{"compound": "Nb0.278Ta0.722Si2", "space_group": "P6_222", "system": "substitutionally disordered alloy", "method": "r²SCAN", "enthalpy of formation [eV per atom]": -0.48}
{"compound": "W0.375Mo0.625O3", "space_group": "P2_1/c", "system": "substitutionally disordered alloy", "method": "r²SCAN", "enthalpy of formation [eV per atom]": -2.16}
{"compound": "HoMo6Se8", "space_group": "R-3", "method": "r²SCAN", "enthalpy of formation [eV per atom]": -0.83}
{"compound": "Y0.125La0.875VO3", "space_group": "P2_1/c", "system": "substitutionally disordered alloy", "method": "r2SCAN+U", "enthalpy of formation [eV per atom]": -3.26}
{"compound": "alpha-Cu3(AsO4)2", "space_group": "P2_1/c", "method": "r²SCAN", "enthalpy of formation [eV per atom]": -1.08, "measured": "formation enthalpy = -1522.6 kJ/mol (298 K)"}
{"compound": "BaSn0.762Zr0.238O3", "space_group": "Pm-3m", "system": "substitutionally disordered alloy", "method": "r²SCAN", "enthalpy of formation [eV per atom]": -2.74}
{"compound": "monoclinic Ba5SiO4Br6", "space_group": "C2/c", "method": "r2SCAN+rVV10", "enthalpy of formation [eV per atom]": -2.90}
{"compound": "Sr0.108Ba0.892O", "space_group": "Fm-3m", "system": "substitutionally disordered alloy", "method": "r²SCAN", "enthalpy of formation [eV per atom]": -2.77}
{"compound": "Fe0.5Mn0.5Pt", "space_group": "P4/mmm", "system": "random alloy", "method": "r²SCAN", "remark": "One of its two starts of the spins gave no result, and may have been far lower, so its energies are only upper limits", "enthalpy of formation [eV per atom]": -0.46}
{"compound": "Fe0.062Ga0.938P", "space_group": "F-43m", "system": "substitutionally disordered alloy", "method": "r²SCAN", "enthalpy of formation [eV per atom]": -0.48}
{"compound": "rhombohedral GeVO2", "space_group": "R-3m", "method": "r²SCAN", "enthalpy of formation [eV per atom]": -1.82}
{"compound": "orthorhombic Cu2SiS3", "space_group": "Cmc2_1", "method": "r²SCAN", "enthalpy of formation [eV per atom]": -0.55}
{"compound": "CdSn0.65Ge0.35As2", "space_group": "I-42d", "system": "random alloy", "method": "r2SCAN+rVV10", "enthalpy of formation [eV per atom]": -0.16}
{"compound": "Ni3Ge0.5Fe0.5", "space_group": "Pm-3m", "system": "random alloy", "method": "r²SCAN", "enthalpy of formation [eV per atom]": -0.17}
{"compound": "Cu3AsS0.417Se3.583", "space_group": "I-42m", "system": "random alloy", "method": "r²SCAN", "enthalpy of formation [eV per atom]": -0.20}
{"compound": "rhombohedral Y6WO12", "space_group": "R-3", "method": "r²SCAN", "enthalpy of formation [eV per atom]": -3.63, "measured": "formation enthalpy = -6694 kJ/mol"}